Simulation summary

Compound	Symmetry	Theory	Remark	Energy of formation [eV per atom]	observed
CuLiB2C2	P-3m1	GGA-PBEsol	-	-0.04	-
Pb3Y	Pm-3m	rSCAN	doubtful: it includes the strain energy of another functional's geometry	-0.40	formation enthalpy = -112.1 kJ/mol (direct isoperibol calorimetry)
HfZrO4	P2/c	GGA-PBEsol	-	-3.58	-
BiIn2F	P4/nmm	GGA-PBEsol	-	-0.77	-
SiGa	F-43m	r²SCAN	doubtful: it includes the strain energy of another functional's geometry	0.37	-
Ge4C	C2/m	PET-OMat-S (machine-learned potential)	-	0.37	-
Ag2TaNbO6	R-3	GGA-PBEsol	doubtful: it includes the strain energy of another functional's geometry	-1.93	-
BeMg2PAs	P3m1	GGA-PBE	-	-0.44	-
KSbO2	R-3m	GGA-PBEsol	-	-1.23	-
SnZnAg6	Pmm2	GGA-PBEsol	-	-0.03	-
Ga2AgLi	P2/m	r²SCAN	-	-0.16	-
Nb2LiKO6	R3m	GGA-PBE	-	-2.23	-